Calculated properties

HSE06 run on orthorhombic HfO2 (No. 29), Lu_Hf defect, charge +1, spin 1, about C1 symmetry, nucleus: O with 2 Hf at 2.12 to 2.16 Å, 1 Lu at 2.35 Å and 1 O at 2.36 Å, with the most spin (remark: a lower, rearranged state exists; the electron may be partly the host's own) finished: ¹⁷O principal hyperfine coupling constant (smallest in magnitude) = 24.0 MHz, ¹⁷O HFC principal value A_ii (second largest in magnitude) = 24.8 MHz, oxygen-17 hyperfine interaction tensor eigenvalue farthest from zero = -125 MHz, core contribution to the ¹⁷O Fermi contact term = 42.7 MHz
HSE06 run on baddeleyite (ZrO2), Ti_Zr defect, charge -1, spin 1/2, about C1 symmetry, nucleus: O with 1 Ti at 2.03 Å and 2 Zr at 2.04 to 2.11 Å, 2.03 Å from the atom with the most spin finished: ¹⁷O principal hyperfine coupling constant (smallest in magnitude) = 0.89 MHz, ¹⁷O HFC principal value A_ii (second largest in magnitude) = 5.46 MHz, oxygen-17 hyperfine interaction tensor eigenvalue farthest from zero = 7.11 MHz, core contribution to the ¹⁷O Fermi contact term = -0.21 MHz
HSE06 run on alpha-Al2O3, Ru_i defect, charge -1, spin 1/2, about C1 symmetry, nucleus: O with 3 Al at 1.83 to 1.93 Å and 1 Ru at 2.25 Å, 2.25 Å from the atom with the most spin (remark: this charge is never the stable one) finished: ¹⁷O principal hyperfine coupling constant (smallest in magnitude) = -45.1 MHz, ¹⁷O HFC principal value A_ii (second largest in magnitude) = -45.4 MHz, oxygen-17 hyperfine interaction tensor eigenvalue farthest from zero = -85.2 MHz, core contribution to the ¹⁷O Fermi contact term = 9.87 MHz
HSE06 run on C-type Y2O3, Hf_Y-Zr_Y associate, charge +1, spin 1/2, on the Y site with 6 O at a mean 2.28 Å and the Y site with 6 O at a mean 2.28 Å, about C1 symmetry, nucleus: O with 4 Y at 2.23 to 2.30 Å, 4.45 Å from the atom with the most spin finished: ¹⁷O principal hyperfine coupling constant (smallest in magnitude) = -7.63 MHz, ¹⁷O HFC principal value A_ii (second largest in magnitude) = -7.85 MHz, oxygen-17 hyperfine interaction tensor eigenvalue farthest from zero = -17.1 MHz, core contribution to the ¹⁷O Fermi contact term = 2.01 MHz
HSE06 run on monoclinic Ga2O3, Ca_Ga-Sn_Ga associate, charge +1, spin 1/2, on the Ga site with 6 O at a mean 2.00 Å and the Ga site with 6 O at a mean 2.00 Å, about C1 symmetry, nucleus: O with 2 Ga at 1.90 to 2.06 Å and 1 Ca at 2.30 Å, with the most spin finished: ¹⁷O principal hyperfine coupling constant (smallest in magnitude) = 67.9 MHz, ¹⁷O HFC principal value A_ii (second largest in magnitude) = 71.0 MHz, oxygen-17 hyperfine interaction tensor eigenvalue farthest from zero = -306 MHz, core contribution to the ¹⁷O Fermi contact term = 106 MHz
HSE06 run on A-type La2O3, Mn_La defect, charge +1, spin 3/2, about Cs symmetry, nucleus: O with 1 Mn at 1.79 Å and 3 La at 2.55 to 2.70 Å, 1.79 Å from the atom with the most spin, mean of 2 alike (remark: this charge is never the stable one) finished: ¹⁷O principal hyperfine coupling constant (smallest in magnitude) = 10.1 MHz, ¹⁷O HFC principal value A_ii (second largest in magnitude) = -10.3 MHz, oxygen-17 hyperfine interaction tensor eigenvalue farthest from zero = -14.0 MHz, core contribution to the ¹⁷O Fermi contact term = 1.77 MHz